Calculated properties

- w-GaN with 18.8% Hf and 6.25% compensating vacancies on the cation sublattice, 0 GPa, Ga<sub>36</sub>Hf<sub>9</sub>N<sub>48</sub> quasirandom supercell, single configuration, one polar domain: HSE06 (remark: the same calculation in r2SCAN+rVV10 missed its lab check) piezoelectric charge constant d31 -2.8 pm/V, piezoelectric charge constant d15 -3.3 pm/V
- polar orthorhombic (Pca21) Hf0.5Zr0.5O2 with Al on 12.5% of the cation sites and Nb on 12.5% of the cation sites, stress-free, one quasi-random Hf12Zr12Al4Nb4O64 cell, single domain, axis 1 the long one and 3 along the polarization as counted from fluorite: r²SCAN (remark: not checked against measurements; uncertain, as one strain is very soft) piezoelectric charge constant d31 -108.0 pm/V, piezoelectric charge constant d32 2.9 pm/V, piezoelectric charge constant d15 -37.7 pm/V, piezoelectric charge constant d24 -14.8 pm/V
- charge-compensated Al/Si co-doped polar orthorhombic Hf<sub>0.5</sub>Zr<sub>0.5</sub>O<sub>2</sub> (Pca2_1) with Al on 12.5% and Si on 6.25% of cation sites and vacancies on 3.12% of O sites, zero stress, single Hf<sub>13</sub>Zr<sub>13</sub>Al<sub>4</sub>Si<sub>2</sub>O<sub>62</sub> SQS, single domain, axis 1 ∥ long axis, axis 3 ∥ P (fluorite reference): LDA (remark: not checked against measurements; uncertain, as one strain is very soft) piezoelectric charge constant d31 -0.3 pm/V, piezoelectric charge constant d32 -2.8 pm/V, piezoelectric charge constant d15 4.4 pm/V, piezoelectric charge constant d24 22.8 pm/V
- wz-Al<sub>0.67</sub>Sc<sub>0.33</sub>N:Ca,Hf with 8.33% Ca and 8.33% Hf as percentages of all cation sites, 0 GPa, Al<sub>24</sub>Sc<sub>16</sub>Hf<sub>4</sub>Ca<sub>4</sub>N<sub>48</sub> quasirandom supercell, single configuration, one polar domain: HSE06 (remark: the same calculation in r2SCAN+rVV10 missed its lab check; uncertain, as one strain is very soft) piezoelectric charge constant d31 -19.2 pm/V, piezoelectric charge constant d15 -1.9 pm/V